{"formula": "Hf3CuO(130) slab", "sg": "Cmcm", "xc": "r2SCAN", "r2SCAN molecular adsorption energy of N2 [eV]": -2.98}
{"formula": "Nd2Zn15Ge2(11-20) slab", "sg": "R-3m", "xc": "r2SCAN", "r2SCAN molecular adsorption energy of N2 [eV]": -0.39}
{"formula": "Sr2Mg2Bi3(100) slab", "sg": "C2/m", "xc": "r2SCAN", "r2SCAN molecular adsorption energy of N2 [eV]": -0.38}
{"formula": "EuIn2(0001) slab", "sg": "P63/mmc", "xc": "r2SCAN", "r2SCAN molecular adsorption energy of N2 [eV]": -0.59}
{"formula": "Ca3Zn2Ga3(010) slab", "sg": "Cmcm", "xc": "r2SCAN", "r2SCAN molecular adsorption energy of N2 [eV]": -0.21}
{"formula": "HoPt7(111) slab", "sg": "Fm-3m", "xc": "r2SCAN", "r2SCAN molecular adsorption energy of N2 [eV]": -0.36}
{"formula": "GdMgIn", "sg": "P-62m", "case": "(11-21) surface", "xc": "r2SCAN", "r2SCAN molecular adsorption energy of N2 [eV]": -1.57}
{"formula": "YAl2Ge2(10-12) slab", "sg": "P-3m1", "xc": "r2SCAN", "r2SCAN molecular adsorption energy of N2 [eV]": -0.40}
{"formula": "SrTl2(10-12) slab", "sg": "P63/mmc", "xc": "r2SCAN", "r2SCAN molecular adsorption energy of N2 [eV]": -0.24}
{"formula": "tetragonal CeC2", "sg": "I4/mmm", "case": "(110) surface", "xc": "r2SCAN", "r2SCAN molecular adsorption energy of N2 [eV]": -0.14}
{"formula": "Sr4Zn3Ge(001) slab", "sg": "Pmm2", "xc": "r2SCAN", "r2SCAN molecular adsorption energy of N2 [eV]": -0.43}
{"formula": "Nd5CSe4(001) slab", "sg": "I4/m", "xc": "r2SCAN", "r2SCAN molecular adsorption energy of N2 [eV]": -0.86}
{"formula": "Sc6In2O", "sg": "Fm-3m", "case": "(100) surface", "xc": "r2SCAN", "r2SCAN molecular adsorption energy of N2 [eV]": -4.70}
{"formula": "La3DyC8(110) slab", "sg": "P4/mmm", "xc": "r2SCAN", "r2SCAN molecular adsorption energy of N2 [eV]": -0.34}
{"formula": "CrB-type YGe", "sg": "Cmcm", "case": "(111) surface", "xc": "r2SCAN", "r2SCAN molecular adsorption energy of N2 [eV]": -0.41}
{"formula": "Y3Si2(001) slab", "sg": "P4/mbm", "xc": "r2SCAN", "r2SCAN molecular adsorption energy of N2 [eV]": -3.88}
{"formula": "HfFe3Co8Ga4(11-20) slab", "sg": "R-3m", "xc": "r2SCAN", "r2SCAN molecular adsorption energy of N2 [eV]": -1.10}
{"formula": "NiSb2O6", "sg": "P42/mnm", "case": "(110) surface", "xc": "r2SCAN", "r2SCAN molecular adsorption energy of N2 [eV]": -0.28}
{"formula": "Ca2Pd2Ag", "sg": "Immm", "case": "(001) surface", "xc": "r2SCAN", "r2SCAN molecular adsorption energy of N2 [eV]": -0.27}
{"formula": "Ru5ZnSi4", "sg": "P4/mmm", "case": "(110) surface", "xc": "r2SCAN", "r2SCAN molecular adsorption energy of N2 [eV]": -0.88}